At the binary-encounter-Bethe (BEB) theory on G0W0 levels//ωB97X-D3(BJ) level, gaseous TaClBr (name: bromochlorotantalum) (remark: not checked against measurements; a ground state's spin is unsure) shows a Maxwellian-averaged ionization rate coefficient at an electron temperature of 2 eV of 7.5e-16 m³/s, a Maxwellian-averaged ionization rate coefficient at an electron temperature of 3 eV of 4.9e-15 m³/s, a Maxwellian-averaged ionization rate coefficient at an electron temperature of 5 eV of 2.7e-14 m³/s and a Maxwellian-averaged ionization rate coefficient at an electron temperature of 10 eV of 1.2e-13 m³/s. At the DD-r2SCAN level, the oxygen-hafnium pair (Oᵢ–Hf_Si) in beta-Si₃N₄ (net spin 1 μB at charge -1 and 0 μB at charge -2, in a metastable form at charge -2) (remark: one charge is never the lowest (negative U); such values missed their lab check) shows a vertical photoluminescence energy for electron capture at charge -1 of 2.43 eV, a vertical defect-to-conduction-band transition energy, initial charge -2 of 5.33 eV, a vertical luminescence energy for valence-band hole capture, initial defect charge -2 of 1.62 eV and an E_opt (vertical), hole photoionization to the valence band from charge -1 of 4.52 eV. According to LAK on r2SCAN geometries, an H atom (neighbours Zn at 1.62 Å (which has 3 O), Zn at 1.71 Å (3 O); nearest O at 2.42 and 2.97 Å) at an O vacancy holding one H (charge +1; as H on metal; the missing O was bonded to 4 Zn; nearest metals Zn at 1.9 Å, Zn at 2.0 Å, Zn at 2.1 Å, Zn at 3.1 Å and Zn at 3.1 Å) in a-InZnO (In:Zn = 1:5) (remark: such values missed their lab check, which had only other elements; a learned potential made the glass) has a nuclear quadrupole coupling constant C_Q of ²H of 0.061 MHz and an asymmetry parameter of the nuclear quadrupole interaction of 0.56. At the RPBE on r2SCAN geometries level, substitutional cadmium on the silicon site (CdSi) in tantalum silicide TaSi₂ in P6₂22 (remark: not checked against measurements) shows a heat of solution of cadmium (references: bulk Cd and bulk Si) of 2.14 eV. At the r2SCAN level, Au dopant on the Ge lattice site at the Shockley partial with 90° between its line and Burgers vector in Ge in Fd-3m (Burgers vector 1/6⟨112⟩, line along ⟨110⟩, glide plane (111), core structure: glide set, with the double-period reconstruction, one defect per 16.1 Å of line) (remark: not checked against measurements) shows a charge transition level ε(+1/0) in the bulk, relative to the VBM of 0.05 eV and a charge transition level ε(0/-1) in the bulk, relative to the VBM of 0.14 eV. According to PBEsol ΔSCF on r2SCAN+rVV10 geometries, a C atom (bonded to 3 H and C) of intact adsorbed RuCpEt(CO)2 on OH-terminated m-HfO₂(-111) (terminal OH: 2.3 nm⁻², bridging OH: 2.3 nm⁻²) (coverage 0.76 per nm²) (remark: its lab check passed, but had no case like this) has a C 1s core ionization energy (relative to the vacuum level of the surface with no adsorbate, calibrated using one experimental peak) of 289.66 eV. According to LDA, a ZrSSe/ZrS₂ van der Waals bilayer in AbC AbC stacking, upper ZrSSe layer with Se facing ZrS₂, S facing vacuum and Zr in between (sites lettered from the bottom, anions in capitals, strained to a common lattice) (remark: not checked against measurements) has a VBM relative to the vacuum level above of -5.863 eV and an energy of the conduction band bottom with the top-side vacuum level set to zero of -5.518 eV. According to HSE06, a Si atom (bonded to 4 O at 1.53 to 1.68 Å; 1.5 Å from the defect's centre; 4.0 Å into the amorphous SiO2 from the interface) at an O dangling bond (backed by one Si) (charge -1; 5.4 Å into the amorphous SiO2 from the interface) in a stack of SiO2 on Si(001) under 1.5% biaxial compression (remark: one small model of the interface) has a net charge on Si from ground-state IAO population analysis of 1.72 e. At the DD-PBE0 on HSE06 geometries level, Ge on Al's site next to Ge on Al's site in wurtzite AlN in P63mc (charge -1, spin 1/2, about Cs symmetry, nucleus: Ge with 3 N at 2.02 to 2.04 Å, part of the defect, 2.81 Å from the atom with the most spin) (remark: this charge is never the stable one) shows a ⁷³Ge quadrupolar coupling constant of 46.4 MHz and a Voronoi spin population of the atom of 0.094 electrons. According to optB88-vdW//rev-vdW-DF2, the dissociation of adsorbed W(CH₃)₆ into adsorbed W(CH₂)(CH₃)₅ and H on Cl-covered, Si-terminated tetragonal WSi₂(112) (6.4 Cl nm⁻²) (1.24 nm² cell) (remark: the same calculation in rev-vdW-DF2 missed its lab check on clean surfaces' barriers; the layer has a lower arrangement that the search missed; the surface itself rearranges; the layer rearranges into a higher form than its reference, and a lower one may exist; may include a further rebuilding of the surface; only an estimate, as no saddle converged; the clean surface's value is doubtful) has an E_TS(covered) − E_TS(clean), both relative to the gas phase of 0.50 eV. According to HSE06, substitutional scandium on the germanium site (ScGe) in ordered GeSe₀.₇₅S₀.₂₅ in P-1 (an ordered alloy, on the 2i site with 1 S + 2 Se neighbours at a mean 2.53 Å) has a nearest-neighbour Sc–S distance, charge state +1 of 2.50 Å, a displacement of Sc from the lattice site in charge state +1 of 0.32 Å, a nearest-neighbour Sc–S distance, charge state 0 of 2.54 Å and a displacement of Sc from the lattice site in charge state 0 of 0.38 Å. According to rev-vdW-DF2, the reaction Ir(CH2CHCHCH2)(Cp)* → Ir(CH2CHCCH2)(Cp)* + H* on Ir(211) precovered with 1.6 (Cp) per nm² (1.82 nm² cell) (remark: this method missed its lab check on clean surfaces' barriers; the clean surface was searched harder than the layer; it binds differently on the clean surface) has an E_TS(covered) − E_TS(clean), both relative to the gas phase of 1.25 eV. At the r2SCAN molecular dynamics level, a recoiling Al atom in AlSb in F-43m (bonded to 4 Sb, 144-atom cell at 0 K, kicked about 3° off [-1-1-1], 68° from pointing at a bonded neighbour, on a line that passes 2.3 Å from the Sb atom 4.6 Å ahead) (remark: not checked against measurements; may depend on the cell's size, as an interstitial ended nearer an image of its vacancy; from the kinematics of one head-on collision with a free atom) shows an E_min of Xe ions to transfer E_d (any surviving defect) of 41.9 eV and a minimum electron kinetic energy to reach the recoil threshold for any residual lattice damage of 237 keV. According to RPBE on r2SCAN geometries, one impact of a neutral 25 eV C atom on single-layer MoS₂ nanosheet (incident along the normal, on a line that passes 1.44 Å from S at the top and 1.89 Å from S at the top, slab at 0 K, at the moment of the greatest force on the projectile) (remark: not checked against measurements; one trajectory, not a mean) has a relative potential energy (reference: substrate at rest, projectile far from the surface) of 2.10 eV. According to HSE06 on r2SCAN geometries, InN (P63mc) with Sn on 2.78% of the In sites (8.9×10²⁰ cm⁻³) (periodic array of neutral dopants, at the undoped r2SCAN lattice, no spin-orbit coupling) (remark: this method missed its lab check) has a Fermi energy measured from the top of the valence band of 2.143 eV, an optical band gap widening of 1.653 eV, an optical effective mass of electrons m*_opt of 0.380 m_0 and a plasma energy E_p without background dielectric screening of 1.80 eV. According to optB88-vdW//rev-vdW-DF2, cyclo[CH(SiH₂)CHCHCHCH]* + * → cyclo[CH(SiH)CHCHCHCH]* + H* on Si/Ti-terminated TiSi₂(131) in the C54 structure, Miller indices referred to axes with a < b < c (remark: the same calculation in rev-vdW-DF2 missed its lab check; an adsorbate has partly split) has an energy barrier for the surface reaction from the adsorbed initial state of 0.46 eV. According to r2SCAN, a Ge dangling bond (backed by two Ge and one O) with added O near the interface of GeO2 on Ge(001) (0.8 Å into the Ge from interface 1) (remark: one site in one model; a metastable level in HSE06; a lower structure may be missing; the passivant also bonds to other atoms; includes a wider rearrangement of the stack; the same calculation in HSE06 missed its lab check) has an E(+1/0) − E_V, with E_V of Ge of 0.10 eV. According to r2SCAN+rVV10, diffusion of the interstitial N in bulk Al3Sc (remark: the same calculation in r2SCAN missed its lab check) has an E_mig of 1.09 eV. According to RPBE//rev-vdW-DF2, HCOO on Rh(111) with 1.9 preadsorbed MeCp ligands per nm² (1.57 nm² cell) (remark: the same calculation in rev-vdW-DF2 missed its lab check on clean surfaces) has a formation energy w.r.t. H₂O(g) + CH₄(g) + H₂(g) of 2.04 eV. At the rev-vdW-DF2 level, atomic C adsorbed on Al/Co-terminated CoAl(110) shows an adsorbate net charge from Bader charge analysis of -1.66 e, an adsorption-induced work function change at a coverage of one adsorbate per 0.91 nm² of 0.01 eV and a highest harmonic wavenumber of the adsorbate of 869 cm^-1. At the PBEsol level, Sn at the Ir/TiN coincidence phase boundary with (111) planes facing each other and Ti-terminated TiN (one solute atom per 1.02 nm², matched at 16:13 surface cells, rotated by 13.9°, TiN strained by 0.8% and 0.8%) (remark: the same calculation in r2SCAN missed its lab check; an idealized interface, with no sites tried inside the TiN; the conductor would break within itself first) shows a Rice-Wang change in work of separation per solute atom, solute on the TiN fracture surface (negative if embrittling) of -1.22 eV. According to DD-PBE0 on HSE06 geometries, Mg on B's site next to a vacancy of B in BN in F-43m (charge -1, spin 1/2, about C1 symmetry) (remark: the ground state is unsure) has a total net spin on boron atoms of -0.01 electrons, a total net spin on magnesium atoms of 0.00 electrons and a total net spin on nitrogen atoms of 1.01 electrons. At the HSE06 on r2SCAN geometries level, an In atom (bonded to 6 O; 2.98 Å from the defect) at interstitial H (charge +1; as a hydroxyl; nearest metals Zn at 2.3 Å, Zn at 2.5 Å, Ga at 2.7 Å, Ga at 3.0 Å and In at 3.0 Å) in InGaZnO₄ quenched into the amorphous state at 270 K ps⁻¹ (remark: such values missed their lab check, which had only other elements; a learned potential made the glass) shows a C_Q (e²qQ/h) of ¹¹⁵In of -183 MHz. According to DD-PBE0, O interstitial in amorphous Ga₂O₃ (at a site where it rests at charge 0 as a peroxide ion, with O bonded to Ga at 2.14 Å, Ga at 2.16 Å, and O bonded to Ga at 1.84 Å) (remark: a learned potential made the glass; not checked against measurements, and a related check on crystals missed; a single hole may be bound too weakly; one site in one model; a lower form of another sort isn't counted) has a (-2/-1) level relative to the valence band maximum of 1.93 eV. According to r2SCAN, Ti diffusion along the Σ3 (110) twist grain boundary in bcc Mo (remark: this method missed its lab check) has a diffusion activation energy along [1-12], including any defect formation of 4.01 eV, a diffusion activation energy along [1-1-1], including any defect formation of 3.72 eV, a change in diffusion activation energy from bulk to boundary (direction of lowest activation energy) of -0.83 eV and a Q_gb,min − Q_bulk + E_seg of -0.68 eV. At the r2SCAN level, strontium interstitial in amorphous hydrogenated silicon, 10 at.% hydrogen (charge +2, mean over cells) (remark: a learned potential made the glass) shows a total magnetic moment in the initial state of migration of 0.0 μB, a nearest-neighbour distance of Sr in the initial state of migration of 2.44 Å and an elastic strain energy of the glass network at the start of migration of -0.16 eV. According to LAK on r2SCAN geometries, an H atom (neighbours Zn at 1.64 Å (which has 3 O), Zn at 1.73 Å (4 O); nearest O at 2.68 and 2.73 Å) at an O vacancy with one H 2.2 Å away (charge 0; as H on metal; the missing O was bonded to 4 Zn; the metals nearest to the vacant site are Zn at 1.5 Å, Zn at 2.3 Å, Zn at 2.9 Å, Zn at 3.1 Å and Zn at 3.2 Å) in amorphous In-Ga-Zn-O (In:Ga:Zn = 1:1:4) (remark: not checked against measurements; a learned potential made the glass; it may ionize in a larger cell; this form is never the stable one in HSE06) has a ¹H isotropic hyperfine coupling constant of 22.4 MHz, a principal hyperfine parameter A_ii of ¹H (smallest in magnitude) of 20.8 MHz, a second-strongest principal hyperfine coupling to the hydrogen-1 nucleus of 21.2 MHz and a largest-magnitude principal value of the ¹H hyperfine tensor of 25.3 MHz. At the r2SCAN level, the lithium niobium oxide LiNbO₃ in R3c (LiNbO3-type structure, in biaxial tension in (11-20), equal strains in the plane, free along its normal) (remark: past the first instability in r2SCAN) shows a relative volume change at 16% biaxial strain of 24.2 %. According to r2SCAN, an O atom (bonded to 3 In; 3.47 Å from the defect) at interstitial H (charge -1; as H on metal; nearest metals In at 1.8 Å, In at 2.3 Å, Ga at 2.4 Å, Ga at 2.6 Å and Ga at 2.9 Å) in a-InGaO (In:Ga = 3:1) (remark: such values missed their lab check; a learned potential made the glass; it may ionize in a larger cell; usually not the lowest form at this charge) has an electric quadrupole coupling constant C_Q of the O-17 nucleus of 3.84 MHz and an asymmetry parameter of the nuclear quadrupole interaction of 0.26. According to r2SCAN, an O atom (bonded to 1 In and 2 Ga; to 2 In and 2 Ga without the defect; 2.00 Å from the defect) at interstitial H (charge +1; as a hydroxyl; nearest metals In at 2.5 Å, Ga at 2.6 Å, In at 2.6 Å, Ga at 2.8 Å and In at 2.8 Å) in a-InGaO (In:Ga = 2:1) (remark: such values missed their lab check; a learned potential made the glass) has an electric quadrupole coupling constant C_Q of the O-17 nucleus of 3.37 MHz and an asymmetry parameter of the nuclear quadrupole interaction of 0.58. At the HSE06 on r2SCAN geometries level, an In atom (bonded to 5 O; 3.81 Å from the defect) at interstitial H (charge -1; as H on metal; nearest metals Zn at 1.6 Å, Zn at 1.8 Å, Zn at 2.9 Å, In at 2.9 Å and In at 3.1 Å) in a-InZnO (In:Zn = 2:1) (remark: such values missed their lab check, which had only other elements; a learned potential made the glass; usually not the lowest form at this charge) shows a C_Q (e²qQ/h) of ¹¹⁵In of -263 MHz. At the HSE06 level, the vacancy-magnesium pair (VP–MgGa) in zinc-blende GaP in F-43m (charge -3, spin 1/2, about Cs symmetry, nucleus: Ga with 4 P at 2.35 to 2.38 Å, 4.17 Å from the atom with the most spin, mean of 2 alike) shows a Voronoi spin population of the atom of 0.026 electrons, a local s-channel spin population (PAW-sphere projection) of 0.008 electrons, a site-projected net spin of p character (PAW sphere) of 0.013 electrons and an atomic d spin population ρ_d (PAW sphere) of 0.004 electrons.